Within DFT-r2SCAN, As_Si substitutional defect at the coincidence-site interface of B20-type CoSi(001) and Ti-terminated TiN(111) (solute replacing Si, d = 1.1 Å from the interface plane, solute density 1/1.15 nm⁻², coincidence cell 6:15, twist 0°, ε(TiN) = 1.5%, -2.4%) (remark: not checked against measurements; an idealized interface, with no sites tried inside the TiN; the host has moments that may be an artifact; the interface was relaxed in a higher electronic state) is found to have an energy of the segregated solute minus that of the solute on a substitutional site in bulk CoSi of -0.80 eV.
Within DFT-PBEsol, C substituting for Si at the coincidence interface of B20 CoSi(001) with O-terminated α-quartz SiO2(0001) (one solute atom per 1.54 nm², matched at 8:7 surface cells, rotated by 0°, SiO2 strained by 2.9% and 1.8%) (remark: not checked against measurements; an idealized interface, with no sites tried inside the SiO2; the partner has distorted; the host has moments that may be an artifact; the interface was relaxed in a higher electronic state; the solute relaxes over 1 Å off that site) is found to have an impurity segregation energy at the most favourable site with respect to a substitutional lattice site in bulk CoSi (negative = exothermic) of -1.56 eV.